Calculated properties

DFT (LDA) gives HfNbO4 (010) (Pmmn) (3.6 Å slab) a density of states within about 0.2 eV of the Fermi level of 0.216 states/eV per atom.
DFT-PBE predicts that Ti4Al2CN (11-20) (P-3m1) (6.1 Å slab) has a density of states within about 0.2 eV of the Fermi level of 0.680 states/eV per atom.
WC gives a (001) surface slab of indium (thickness t ≈ 13 Å) (remark: doubtful) a density of states within about 0.2 eV of the Fermi level of 0.383 states/eV per atom.
r²SCAN+SOC gives Zr2CN (110) (P4/mmm) (6.9 Å slab) (remark: doubtful) a density of states within about 0.2 eV of the Fermi level of 0.266 states/eV per atom.